Simulation summary

crystal & space group & theory & remark & excess enthalpy over a mechanical mixture of I4mm BaSrTi$_{2}$O$_{6}$ and I4mm BaSrHf$_{2}$O$_{6}$ [meV per atom] \\
\hline
cubic BaHfO$_{6}$SrTi & F-43m, no. 216 & MACE-MPA-0 (machine-learned potential) & doubtful: the cell and its end members may not have kept one structure & 5.391 \\